Computed values

| compound | symmetry | case | theory | calculated bandgap energy [eV] | experiment |
|---|---|---|---|---|---|
| Co | Fm-3m | (001) surface, 8.7 Å film | rev-vdW-DF2 | 0.00 | bulk Co (A1, Fm-3m): band gap 0 eV (metallic, no gap) |